Calculated properties

Compound; System; Theory; Remark; Binding energy (positive if bound) relative to a free F atom (charge +1 before and after) [eV]
defect complex of an oxygen vacancy and an added fluorine atom near the a-SiO2/a-InGaZnO4 heterointerface; d_int = 0.3 Å (in a-SiO2, from interface #1); HSE; "one site in one model; not checked against measurements"; 6.52